Simulation summary

1. Ag2PbGeS4 in Aem2: DFT (PBEsol) mean density of states in a window of roughly ±0.4 eV centred on E$_{F}$ 0.119 states/eV per atom
2. C1 Ge1 Si6 in No. 8: DFT (PBEsol) mean density of states in a window of roughly ±0.4 eV centred on E$_{F}$ 0.114 states/eV per atom, excess enthalpy over a mechanical mixture of Cm GeSi$_{3}$ and Cm CSi$_{3}$ 123.7 meV per atom
3. La4 Sr3 in No. 8: WC mean density of states in a window of roughly ±0.4 eV centred on E$_{F}$ 1.472 states/eV per atom
4. Ag4 Bi1 In7 in No. 38: PW91 (remark: doubtful) mean density of states in a window of roughly ±0.4 eV centred on E$_{F}$ 0.395 states/eV per atom
5. full-Heusler Co$_{2}$FeAl, Ga$_{Fe}$, substituted fraction x = 1/8: DFT-LDA mean density of states in a window of roughly ±0.4 eV centred on E$_{F}$ 0.573 states/eV per atom, total spin magnetic moment of the cell 34.05 μB, highest spin moment of any atom 2.633 μB
6. O5 Sn1 W1 in No. 51, H$_{O}$ (site 1 of 5), dopant: H, 10%: DFT (PBEsol) mean density of states in a window of roughly ±0.4 eV centred on E$_{F}$ 0.199 states/eV per atom
7. hP12-WB2 in P63/mmc, neutral B vacancy (site 1 of 3), 48-atom cell: r2SCAN meta-GGA mean density of states in a window of roughly ±0.4 eV centred on E$_{F}$ 0.286 states/eV per atom
8. S8 Ta1 W3 in No. 25: GFN1-xTB (tight binding) mean density of states in a window of roughly ±0.4 eV centred on E$_{F}$ 0.287 states/eV per atom